Computed values

[r2SCAN+SOC] TiSi2-type RuAl2, ε_biax = -0.5% in the (100) plane: E(ε) − E(0) = 0.899 meV per atom, mean in-plane stress (negative in compression) = -2.117 GPa
[PET-OMat-S (machine-learned potential)] PdCoO2 delafossite, ε_biax = +1.6% in the (10-10) plane: E(ε) − E(0) = 6.645 meV per atom, mean in-plane stress (negative in compression) = 6.247 GPa
[PET-OMat-S (machine-learned potential)] hexagonal calcium gold antimonide CaAuSb [P6_3mc], uniaxially strained by +2.4% along [1-100], zero transverse strain: E(ε) − E(0) = 4.905 meV per atom, uniaxial stress (tension positive) = 2.509 GPa
[AM05] GaAl2B2Sb5 [R3m], -0.5% uniaxial strain along [0001]: E(ε) − E(0) = 0.257 meV per atom, uniaxial stress (tension positive) = -0.659 GPa
[PET-OMat-S (machine-learned potential)] tetragonal copper indium gallium sulfide Cu2InGaS4 [I-4], under +3.6% shear between [001] and [110]: E(ε) − E(0) = 3.292 meV per atom, tangential stress = 1.471 GPa
[optB88-vdW] monoclinic lead zirconate titanate 50/50 [Cm], ε_biax = -4.5% in the (010) plane: E(ε) − E(0) = 45.86 meV per atom, mean in-plane stress (negative in compression) = -12.39 GPa
[r2SCAN meta-GGA] Ga5PAsSb3 [R3m], +1.5% uniaxial strain along [11-20]: E(ε) − E(0) = 1.466 meV per atom, uniaxial stress (tension positive) = 1.274 GPa
[GFN1-xTB (tight binding)] monoclinic AlB5P5As [Pm], +2% axial strain in the [010] direction: E(ε) − E(0) = 3.911 meV per atom, uniaxial stress (tension positive) = 4.544 GPa
[vdW-DF-cx] monoclinic hafnium tin platinum selenide HfSnPt2Se8 [P2/m], -1.2% axial strain in the [100] direction: E(ε) − E(0) = 0.923 meV per atom, uniaxial stress (tension positive) = -1.036 GPa
[PET-OMat-S (machine-learned potential)] tetragonal yttrium indium gallium nitride YInGa2N4 [I-4], ε_biax = -3.6% in the (001) plane: E(ε) − E(0) = 18.59 meV per atom, mean in-plane stress (negative in compression) = -6.088 GPa
[DFT (PBEsol)] monoclinic Ag2Sc2S3Se [C2], ε_biax = -2% in the (001) plane: E(ε) − E(0) = 2.496 meV per atom, mean in-plane stress (negative in compression) = -0.819 GPa
[SevenNet-l3i5 (machine-learned potential)] TiAl3-type VPd3, under +4.5% shear between [100] and [001]: E(ε) − E(0) = 7.755 meV per atom, tangential stress = 3.756 GPa
[r2SCAN meta-GGA] tetragonal carborundum [P4_2/mnm], ε_biax = -0.8% in the (001) plane: E(ε) − E(0) = 2.183 meV per atom, mean in-plane stress (negative in compression) = -4.007 GPa
[PET-MAD-S 1.6 (machine-learned potential)] tetragonal B2PAs [P-4m2], under +1.5% shear between [100] and [001]: E(ε) − E(0) = 1.474 meV per atom, tangential stress = 2.480 GPa
[DFT (PBEsol)] NbRhGe [F-43m], +1.5% uniaxial strain along [110], other dimensions held: E(ε) − E(0) = 3.282 meV per atom, uniaxial stress (tension positive) = 4.420 GPa
[MS2] trigonal lead cadmium tin sulfide PbCdSnS3 [P3m1], ε_biax = -1.5% in the (0001) plane: E(ε) − E(0) = 3.520 meV per atom, mean in-plane stress (negative in compression) = -1.521 GPa
[PET-OMat-S (machine-learned potential)] Ta [Im-3m], -1% uniaxial strain along [001]: E(ε) − E(0) = 0.484 meV per atom, uniaxial stress (tension positive) = -0.816 GPa
[DFT (PBEsol)] PbSiO3 [Pm-3m], -3% biaxial strain in the (001) plane: E(ε) − E(0) = 17.66 meV per atom, mean in-plane stress (negative in compression) = -9.763 GPa
[DFT (PBEsol)] orthorhombic Li4CuNBrCl [Imm2], (010)-plane biaxial strain: +1%, cell clamped out of plane: E(ε) − E(0) = 1.279 meV per atom, mean in-plane stress (negative in compression) = 1.244 GPa
[optPBE-vdW] trigonal scandium indium gallium nitride Sc3In2GaN6 [P3m1], under +3.38% shear between [1-100] and [0001]: E(ε) − E(0) = 2.462 meV per atom, tangential stress = 1.575 GPa
[rVV10] monoclinic silver tetrachloroaurate [C2/c], ε_biax = -2% in the (001) plane: E(ε) − E(0) = 1.376 meV per atom, mean in-plane stress (negative in compression) = -0.473 GPa
[vdW-DF-C09] rhombohedral mercury zinc telluride HgZn4Te5 [R3m], +3% axial strain in the [1-100] direction: E(ε) − E(0) = 4.541 meV per atom, uniaxial stress (tension positive) = 1.715 GPa
[r2SCAN meta-GGA] Al2BP2As [I-4m2], -1.6% biaxial strain in the (001) plane: E(ε) − E(0) = 5.248 meV per atom, mean in-plane stress (negative in compression) = -2.945 GPa
[GFN1-xTB (tight binding)] 2H-WSe2 [P63/mmc], +5.4% shear strain between [11-20] and [0001]: E(ε) − E(0) = 2.633 meV per atom, tangential stress = 0.747 GPa